Computed values

Formula  Space group  Case  Functional  Remark  Result
monolayer SnS2 on Y(10-10)  -  -  r²SCAN+rVV10  the sheet didn't stay whole  unrelaxed work of separation 11.9 J/m²; work function of the contact 3.43 eV; change of vacuum level on adding the sheet 1.57 eV
Mg2Ge (111) (Fm-3m)/BaMg2P2 (0001) (P-3m1) interface  -  -  r²SCAN+rVV10  -  work of separation 1.66 J/m²; shortest distance across 2.61 Å; interface dipole 0.0845 eV
Hg3Ca  P63/mmc  (30-31)-oriented surface  DFT-r2SCAN  -  work function 3.56 eV
NaBr (100) (Fm-3m)/CuCrO2 (1-102) (R-3m) interface  -  -  r²SCAN+rVV10 with HSE06 band edges  -  valence offset (film less substrate) -1.62 eV; conduction offset (film less substrate) 0.461 eV
ZrH2 (101) (I4/mmm)/LaTe (100) (Fm-3m) interface  -  -  r²SCAN+rVV10  -  work of separation 1.10 J/m²; shortest distance across 2.37 Å; contact potential 0.852 eV
Ir2P (100) (Fm-3m)/TiAl (001) (P4/mmm) interface  -  -  r²SCAN+rVV10  -  work of separation 7.97 J/m²; shortest distance across 2.55 Å; contact potential 0.367 eV
Pd3Sc2  Cmcm  -  DFT-r2SCAN  -  net moment 0.00 μB/atom
a-HfSiO4/CdW interface  -  -  DFT-r2SCAN  a learned potential made the glass; this method failed a lab check: effective work function on HfO₂  effective work function 3.98 eV